Simulation summary

In₂LaPd₈ (C2/m, no. 12)
functional: r2SCAN meta-GGA
volume-normalised absorption cross-section of a small spherical particle in water over 400–700 nm: 18 μm²/μm³
volume-normalised absorption cross-section of a small spherical particle in water over 700–1350 nm: 5.7 μm²/μm³

TiTeSe (P3m1)
functional: r²SCAN+rVV10
volume-normalised absorption cross-section of a small spherical particle in water over 400–700 nm: 16 μm²/μm³
volume-normalised absorption cross-section of a small spherical particle in water over 700–1350 nm: 5.7 μm²/μm³

Sr2Pd2In (C2/c)
functional: r2SCAN meta-GGA
volume-normalised absorption cross-section of a small spherical particle in water over 400–700 nm: 31 μm²/μm³
volume-normalised absorption cross-section of a small spherical particle in water over 700–1350 nm: 5.2 μm²/μm³

Ho₅In₃ (I4/mcm, no. 140)
functional: r2SCAN meta-GGA
volume-normalised absorption cross-section of a small spherical particle in water over 400–700 nm: 22 μm²/μm³
volume-normalised absorption cross-section of a small spherical particle in water over 700–1350 nm: 5.9 μm²/μm³

BiGe₃Pd₄Sr₂ (P-4m2, no. 115)
functional: r2SCAN meta-GGA
volume-normalised absorption cross-section of a small spherical particle in water over 400–700 nm: 34 μm²/μm³
volume-normalised absorption cross-section of a small spherical particle in water over 700–1350 nm: 4.4 μm²/μm³

BLaNi₂ (P6₂22, no. 180)
functional: r2SCAN meta-GGA
volume-normalised absorption cross-section of a small spherical particle in water over 400–700 nm: 14 μm²/μm³
volume-normalised absorption cross-section of a small spherical particle in water over 700–1350 nm: 4.0 μm²/μm³

HfMo₅V₄ (P4/mmm, no. 123)
functional: r2SCAN meta-GGA
volume-normalised absorption cross-section of a small spherical particle in water over 400–700 nm: 11 μm²/μm³
volume-normalised absorption cross-section of a small spherical particle in water over 700–1350 nm: 3.9 μm²/μm³

AlMo₃V₂ (C2/m, no. 12)
functional: r2SCAN meta-GGA
volume-normalised absorption cross-section of a small spherical particle in water over 400–700 nm: 9.5 μm²/μm³
volume-normalised absorption cross-section of a small spherical particle in water over 700–1350 nm: 3.4 μm²/μm³

CaAg6In6 (Immm)
functional: r2SCAN meta-GGA
volume-normalised absorption cross-section of a small spherical particle in water over 400–700 nm: 13 μm²/μm³
volume-normalised absorption cross-section of a small spherical particle in water over 700–1350 nm: 2.9 μm²/μm³

BRh₂Zn₂ (P4/mbm, no. 127)
functional: r2SCAN meta-GGA
volume-normalised absorption cross-section of a small spherical particle in water over 400–700 nm: 20 μm²/μm³
volume-normalised absorption cross-section of a small spherical particle in water over 700–1350 nm: 3.1 μm²/μm³

GaPd₂Sr₂ (C2/c, no. 15)
functional: r2SCAN meta-GGA
volume-normalised absorption cross-section of a small spherical particle in water over 400–700 nm: 29 μm²/μm³
volume-normalised absorption cross-section of a small spherical particle in water over 700–1350 nm: 4.7 μm²/μm³

B₁₄CoY₄ (P4/mnc, no. 128)
functional: r2SCAN meta-GGA
volume-normalised absorption cross-section of a small spherical particle in water over 400–700 nm: 18 μm²/μm³
volume-normalised absorption cross-section of a small spherical particle in water over 700–1350 nm: 7.0 μm²/μm³

BaPd4Ge4 (I4/m)
functional: r2SCAN meta-GGA
volume-normalised absorption cross-section of a small spherical particle in water over 400–700 nm: 19 μm²/μm³
volume-normalised absorption cross-section of a small spherical particle in water over 700–1350 nm: 4.0 μm²/μm³

Al₂Fe (Cmcm, no. 63)
functional: r2SCAN meta-GGA
volume-normalised absorption cross-section of a small spherical particle in water over 400–700 nm: 11 μm²/μm³
volume-normalised absorption cross-section of a small spherical particle in water over 700–1350 nm: 5.2 μm²/μm³

MgPtAl3 (P21/m)
functional: r2SCAN meta-GGA
volume-normalised absorption cross-section of a small spherical particle in water over 400–700 nm: 13 μm²/μm³
volume-normalised absorption cross-section of a small spherical particle in water over 700–1350 nm: 3.8 μm²/μm³

rocksalt InTe
functional: r²SCAN+rVV10
volume-normalised absorption cross-section of a small spherical particle in water over 400–700 nm: 10 μm²/μm³
volume-normalised absorption cross-section of a small spherical particle in water over 700–1350 nm: 16 μm²/μm³